amorphous InGaZnO4 of low density (5.53 g/cm³), O atom (neighbours Zn at 2.04 Å (which has 5 O), Zn at 2.06 Å (4 O), In at 2.07 Å (5 O), In at 2.10 Å (5 O)), defect-free, quenched sample 3, 1 eV broadening, energy scale calibrated to ZnO's measured peak by r2SCAN with a full core hole (remark: not checked against measurements; a learned potential made the glass) => X-ray absorption cross-section σ at O K-edge peak 1 of 4 0.80 Mb, O K-edge XAS intensity at the top of peak 2 of 4 (as a cross section) 0.83 Mb, σ_peak (O K-edge XAS, peak 3 of 4) 0.90 Mb, peak absorption cross section σ_peak at the oxygen K edge (4th peak out of 4) 0.34 Mb
amorphous indium gallium zinc oxide with an atomic ratio of In:Ga:Zn = 1:1:4, O atom (neighbours Ga at 1.87 Å (which has 4 O), Zn at 2.04 Å (4 O), In at 2.18 Å (5 O), Zn at 2.23 Å (5 O)), defect-free, melt-quenched sample 3, broadened by 1 eV, energy scale aligned to the experimental peak of ZnO by LAK with a full core hole on r2SCAN geometries (remark: not checked against measurements; a learned potential made the glass) => X-ray absorption cross-section σ at O K-edge peak 1 of 4 1.00 Mb, O K-edge XAS intensity at the top of peak 2 of 4 (as a cross section) 1.08 Mb, σ_peak (O K-edge XAS, peak 3 of 4) 0.40 Mb, peak absorption cross section σ_peak at the oxygen K edge (4th peak out of 4) 0.47 Mb
amorphous Ga2O3, O atom (neighbours Ga at 1.95 Å (which has 3 O), Ga at 1.97 Å (5 O), Ga at 2.00 Å (4 O), Ga at 2.10 Å (5 O); 2.22 Å from the defect) at an O vacancy (charge 0; the missing O was bonded to 3 Ga; nearest metals Ga at 1.6 Å, Ga at 1.6 Å, Ga at 1.9 Å, Ga at 3.4 Å and Ga at 3.5 Å), 1 eV broadening, energy scale calibrated to ZnO's measured peak by LAK with a full core hole on r2SCAN geometries (remark: not checked against measurements; a learned potential made the glass) => X-ray absorption cross-section σ at O K-edge peak 1 of 4 1.01 Mb, O K-edge XAS intensity at the top of peak 2 of 4 (as a cross section) 1.05 Mb, σ_peak (O K-edge XAS, peak 3 of 4) 0.70 Mb, peak absorption cross section σ_peak at the oxygen K edge (4th peak out of 4) 0.64 Mb
amorphous indium gallium zinc oxide with an atomic ratio of In:Ga:Zn = 3:1:1, O atom (neighbours Ga at 1.89 Å (which has 4 O), Zn at 1.91 Å (5 O), In at 2.11 Å (5 O), In at 2.29 Å (5 O)), defect-free, melt-quenched sample 4, broadened by 1 eV, energy scale aligned to the experimental peak of ZnO by LAK with a full core hole on r2SCAN geometries (remark: not checked against measurements; a learned potential made the glass) => cross-section at the top of the only O K-edge NEXAFS peak 1.28 Mb
amorphous indium gallium zinc oxide with an atomic ratio of In:Ga:Zn = 5:1:3, O atom (neighbours Ga at 1.84 Å (which has 4 O), In at 2.09 Å (5 O), In at 2.14 Å (6 O)), defect-free, melt-quenched sample 2, broadened by 1 eV, energy scale aligned to the experimental peak of ZnO by r2SCAN with half a core hole (remark: not checked against measurements; a learned potential made the glass) => X-ray absorption cross-section σ at O K-edge peak 1 of 3 1.08 Mb, O K-edge XAS intensity at the top of peak 2 of 3 (as a cross section) 1.21 Mb, σ_peak (O K-edge XAS, peak 3 of 3) 0.83 Mb
amorphous In-Ga mixed oxide with a molar In-to-Ga ratio of 1:1, O atom (of a hydroxyl; neighbours Ga at 1.93 Å (which has 5 O), In at 2.12 Å (5 O); H at 0.993 Å; 0.99 Å from the defect) at interstitial H (charge +1; as a hydroxyl; nearest metals Ga at 2.4 Å, In at 2.6 Å, In at 2.6 Å, In at 2.9 Å and In at 3.2 Å), 1 eV smearing, energy calibration from the experimental ZnO peak position by r2SCAN with a full core hole (remark: not checked against measurements; a learned potential made the glass) => X-ray absorption cross-section σ at O K-edge peak 1 of 2 1.63 Mb, O K-edge XAS intensity at the top of peak 2 of 2 (as a cross section) 0.40 Mb
amorphous indium gallium zinc oxide with an atomic ratio of In:Ga:Zn = 2:1:2, O atom (of a hydroxyl; neighbours Ga at 1.91 Å (which has 4 O), Zn at 2.08 Å (5 O), In at 2.57 Å (6 O); H at 0.997 Å; 1.0 Å from the defect) at interstitial H (charge +1; as a hydroxyl; nearest metals Ga at 2.3 Å, Ga at 2.5 Å, Zn at 2.7 Å, Ga at 3.3 Å and In at 3.3 Å), 1 eV smearing, energy calibration from the experimental ZnO peak position by r2SCAN with a full core hole (remark: not checked against measurements; a learned potential made the glass; includes a lasting rearrangement of the glass) => X-ray absorption cross-section σ at O K-edge peak 1 of 2 1.34 Mb, O K-edge XAS intensity at the top of peak 2 of 2 (as a cross section) 0.49 Mb
amorphous indium gallium zinc oxide with an atomic ratio of In:Ga:Zn = 10:1:1, O atom (neighbours In at 2.14 Å (which has 6 O), In at 2.17 Å (6 O), In at 2.20 Å (6 O)), defect-free, melt-quenched sample 1, broadened by 1 eV, energy scale aligned to the experimental peak of ZnO by r2SCAN with half a core hole (remark: not checked against measurements; a learned potential made the glass) => X-ray absorption cross-section σ at O K-edge peak 1 of 3 1.26 Mb, O K-edge XAS intensity at the top of peak 2 of 3 (as a cross section) 1.02 Mb, σ_peak (O K-edge XAS, peak 3 of 3) 0.41 Mb
amorphous indium gallium zinc oxide with an atomic ratio of In:Ga:Zn = 3:1:2, O atom (neighbours Zn at 1.94 Å (which has 3 O), Zn at 1.97 Å (4 O), Zn at 1.99 Å (4 O), Zn at 2.00 Å (4 O); 3.18 Å from the defect) at an O vacancy (charge 0; the missing O was bonded to 1 In, 1 Ga and 2 Zn; nearest metals Ga at 1.8 Å, Zn at 1.9 Å, Zn at 2.4 Å, In at 2.5 Å and In at 3.4 Å), 1 eV smearing, energy calibration from the experimental ZnO peak position by LAK with a full core hole on r2SCAN geometries (remark: not checked against measurements; a learned potential made the glass) => X-ray absorption cross-section σ at O K-edge peak 1 of 2 1.21 Mb, O K-edge XAS intensity at the top of peak 2 of 2 (as a cross section) 0.58 Mb
amorphous In2O3, O atom (of a hydroxyl; neighbours In at 2.20 Å (which has 5 O), In at 2.21 Å (5 O), In at 2.62 Å (6 O); H at 0.995 Å; 1.0 Å from the defect) at interstitial H (charge +1; as a hydroxyl; nearest metals In at 2.6 Å, In at 2.7 Å, In at 2.8 Å, In at 2.9 Å and In at 3.1 Å), 1 eV smearing, energy calibration from the experimental ZnO peak position by r2SCAN with half a core hole (remark: not checked against measurements; a learned potential made the glass) => X-ray absorption cross-section σ at O K-edge peak 1 of 5 0.72 Mb, O K-edge XAS intensity at the top of peak 2 of 5 (as a cross section) 0.77 Mb, σ_peak (O K-edge XAS, peak 3 of 5) 1.23 Mb, peak absorption cross section σ_peak at the oxygen K edge (4th peak out of 5) 1.20 Mb, peak absorption cross section σ_peak at the oxygen K edge (5th peak out of 5) 0.45 Mb
amorphous In-Ga mixed oxide with a molar In-to-Ga ratio of 3:1, O atom (of a hydroxyl; neighbours Ga at 1.91 Å (which has 5 O), Ga at 1.95 Å (5 O); H at 0.978 Å; 0.98 Å from the defect) at interstitial H (charge +1; as a hydroxyl; nearest metals Ga at 2.4 Å, In at 2.5 Å, Ga at 2.5 Å, In at 2.6 Å and In at 3.3 Å), 1 eV smearing, energy calibration from the experimental ZnO peak position by LAK with a full core hole on r2SCAN geometries (remark: not checked against measurements; a learned potential made the glass) => X-ray absorption cross-section σ at O K-edge peak 1 of 3 1.34 Mb, O K-edge XAS intensity at the top of peak 2 of 3 (as a cross section) 1.01 Mb, σ_peak (O K-edge XAS, peak 3 of 3) 0.44 Mb
amorphous In-Zn mixed oxide with a molar In-to-Zn ratio of 1:1, O atom (neighbours Zn at 1.98 Å (which has 4 O), Zn at 1.99 Å (4 O), In at 2.12 Å (6 O), In at 2.38 Å (6 O)), defect-free, melt-quenched sample 3, broadened by 1 eV, energy scale aligned to the experimental peak of ZnO by r2SCAN with a full core hole (remark: not checked against measurements; a learned potential made the glass) => X-ray absorption cross-section σ at O K-edge peak 1 of 2 1.29 Mb, O K-edge XAS intensity at the top of peak 2 of 2 (as a cross section) 0.73 Mb